Within DFT-r2SCAN, a Zn atom (bonded to 5 O at 1.93 to 2.25 Å) in amorphous InGaZnO4 (defect-free, quenched sample 3) (remark: such values missed their lab check; a learned potential made the glass) is found to have a ⁶⁷Zn C_Q of -31.2 MHz and a η (EFG) of 0.36.